First-principles data

DFT (LDA) predicts that MoV6 in #148 (under biaxial strain of +1.5% in the (0001) plane) has a density of states within about 0.2 eV of the Fermi level of 1.480 states/eV per atom.

vdW-DF-cx gives SnPdF6 in #148 (under biaxial strain of +1.5% in the (0001) plane) a density of states within about 0.2 eV of the Fermi level of 0.836 states/eV per atom.

SCAN predicts that Ti2CSi MAX phase ((0001) biaxial strain, ε_∥ = +1.5%, ε_⊥ = 0) has a density of states within about 0.2 eV of the Fermi level of 0.386 states/eV per atom, an energy relative to the unstrained cell of 7.377 meV/atom and a mean in-plane stress, positive in tension of 5.545 GPa.

revTPSS gives AlPdMg4 in #97 a density of states within about 0.2 eV of the Fermi level of 0.322 states/eV per atom.